formula	system	theory	remark	electronic energy change on forming the reactant complex from the isolated reactants [kJ mol⁻¹]	first transition-state electronic energy relative to the reactant asymptote (Zr–F formation, Zr–O scission) [kJ mol⁻¹]	electronic energy of INT1 (scissile bond intact, new group other than water bound to the metal) relative to the isolated reactants [kJ mol⁻¹]	electronic energy of the second transition state relative to the separated reactants (Zr-F forms and Zr-O breaks) [kJ/mol]	electronic energy of the second intermediate (bond intact, new non-water ligand on the metal) relative to separated reactants [kJ mol⁻¹]	relative electronic energy of TS3 (H transfer, separated reactants set to zero) [kJ mol⁻¹]
Zr–O bond-breaking reaction between HF2⁻ and Zr(OSiH3)2(OH)-OSiH3 (zirconium silicate in the cluster approximation) under aqueous conditions	3 extra explicit H2O, [etchant] = 1 M, incoming ligand coordinates to the metal first	ωB97M-V/SMD//B3LYP-D4	this method missed its lab check; includes the metal's uptake of water; the metal may hold too few waters; forms with a further bridge, which can be much lower, were left out	-127.4	-93.1	-159.2	-130.8	-192.0	-147.4